Ga1 Mn1 Ni1 Ru1 (space group F-43m), (110) surface plane, thickness t = 4.1 Å by DFT-PBEsol → work function 4.72 eV